Simulation summary

| Formula | Space group | System | Functional | Remark | Result |
|---|---|---|---|---|---|
| Ga$_{3}$AlPAs$_{3}$ | P3m1 | substitutional Ge impurity at the P site, on 1 of 4 sublattice sites | DFT (PBEsol) | - | theoretical widest gap in the density of states around E$_{F}$ 0.613 eV; theoretical energy of the lowest unoccupied state relative to the highest occupied state 0.000 eV |
| MgYSc | P4/nmm | - | WC | - | electronic density of states near the Fermi level (within about 0.2 eV) 1.217 states/eV per atom |
| MnFeCo$_{4}$Ni$_{4}$ intermetallic | Pmm2 | - | MEAM (force field) | - | G$_{H}$ 80.55 GPa; polycrystalline Young's modulus (Hill) 212.2 GPa; frequency of the highest optical mode at Γ in the computed cell 303.7 cm-1; energy relative to the composition-weighted average of MnFe$_{5}$Ni$_{4}$ and MnCo$_{5}$Ni$_{4}$ in their Pmmm forms 4.310 meV/atom; VRH Poisson's ratio 0.317; isotropic aggregate V$_{P}$ 5.910 km/s |
| Sn$_{2}$PtS$_{3}$Se$_{3}$ | P3m1 | substitutional P impurity at the Se site (site 1 of 3), on 1 of 12 sublattice sites | r2SCAN+D3(BJ)-ATM | - | total spin magnetic moment of the cell 1 μB; largest local magnetic moment (spin contribution) 0.318 μB |
| BaNi2Ga2 | I4/mmm | (100) surface, 10.4 Å film | MS0 | doubtful: it includes the strain energy of another functional's geometry | γ$_{surf}$ 0.9 J m⁻² |
| Ti$_{4}$C$_{3}$Bi | R-3m | (11-20) surface, thickness t = 6.3 Å | r2SCAN meta-GGA | - | WF 3.6 eV |
| Ba$_{2}$CuSi$_{2}$O$_{7}$ | P-42$_{1}$m | - | HSE06 hybrid DFT | doubtful | theoretical widest gap in the density of states around E$_{F}$ 3.554 eV |
| YPdAs | Pnma | - | r2SCAN meta-GGA | - | lattice parameter a 7.067 angstrom; b 4.124 angstrom; lattice constant c 7.919 angstrom; theoretical density 7.779 g cm⁻³; average nearest-neighbor distance 2.717 angstrom; shortest interatomic distance 2.619 angstrom |
| CuBi2S4 | C2/m | - | PBEsol+DMFT | - | maximum long-time d-shell magnetic moment in the paramagnetic phase 0.085 μB; largest equal-time local magnetic moment of any d shell 0.482 μB; quasiparticle mass enhancement 1.033 |
| Zr2TaSiC4 | P3m1 | (11-20) surface, 6.8 Å film | r2SCAN meta-GGA | - | γ$_{surf}$ 1.6 J m⁻² |
| Mg$_{2}$Pd$_{3}$Sn intermetallic | C2/m | - | r2SCAN meta-GGA | - | theoretical energy band gap 0.0 eV |
| Y2Ni4Ga3Si | P-4m2 | neutral Ga-on-Ni antisite (site 1 of 3), 30-atom cell, from the pure elements | r2SCAN meta-GGA | - | formation energy E$_{f}$ -0.1 eV |
| Ni2Cu | I41/amd | (001) surface, 5.2 Å film | EAM (force field) | - | γ$_{surf}$ 2.9 J m⁻² |
| Mg$_{2}$Pd$_{2}$Ag$_{3}$Au$_{9}$ intermetallic | C2 | - | r2SCAN meta-GGA | - | electronic density of states near the Fermi level (within about 0.4 eV) 0.317 states/eV per atom; energy relative to the composition-weighted average of MgPdAu$_{6}$ and MgPdAg$_{6}$ in their I4/mmm forms -15.78 meV/atom |
| Sc$_{4}$C$_{2}$F$_{3}$ | - | atomically thin sheet | r2SCAN+D3(BJ)-ATM | - | electronic density of states near the Fermi level (within about 0.4 eV) 0.283 states/eV per atom |
| Sc$_{6}$As$_{2}$PSb$_{2}$Bi | C2/m | - | HSE06 hybrid DFT | - | electronic density of states near the Fermi level (within about 0.4 eV) 0.139 states/eV per atom |
| AlICl$_{6}$ | P2$_{1}$ | substitutional Te impurity at the Cl site (site 6 of 6), on 1 of 24 sublattice sites | mTASK | - | total spin magnetic moment of the cell 1.003 μB; largest local magnetic moment (spin contribution) 0.576 μB |
| 2H-tungsten telluride | - | substitutional Ge impurity at the W site, on 1 of 8 sublattice sites | HLE17 | doubtful | total spin magnetic moment of the cell 0.222 μB; largest local magnetic moment (spin contribution) 0.027 μB |
| Tl2AlF5 | Cmcm | Zn substituting for Tl, 1 in 8 | DD-r2SCANH | - | theoretical energy of the lowest unoccupied state relative to the highest occupied state 3.872 eV; total spin magnetic moment of the cell 1 μB; largest local magnetic moment (spin contribution) 0.222 μB |
| AgCuNiSn intermetallic | R-3m | (10-10) surface, thickness t = 6.3 Å | DFT (PBEsol) | - | γ$_{surf}$ 1.3 J m⁻² |
| MgAg2GeSe4 | C2 | - | r2SCAN-L | - | photon energy at which the absorption coefficient reaches 10 μm⁻¹ 1.806 eV; optical reflectivity at a wavelength of 589 nm 28.77 %; refractive index at 589 nm 2.755; Im(ñ) at 589 nm 1.170; refractive index at 193 nm 2.099; Im(ñ) at 193 nm 1.955 |
| hcp Ru | P63/mmc | (10-11) surface, 8.2 Å film | r2SCAN meta-GGA | - | average nearest-neighbor distance 2.556 angstrom; film thickness t from the outermost nuclear positions 6.282 angstrom; shortest interatomic distance 2.512 angstrom |
| BaCuBiAs (barium copper bismuth arsenide) | P4/nmm | (100) surface, thickness t = 8.7 Å | vdW-DF2 | doubtful: it includes the strain energy of another functional's geometry | γ$_{surf}$ 0.3 J m⁻² |
| ordered GaP$_{0.8}$Sb$_{0.2}$ | I-4 | (100) surface, thickness t = 13.2 Å | HSE06 hybrid DFT | - | theoretical energy band gap 1.7 eV |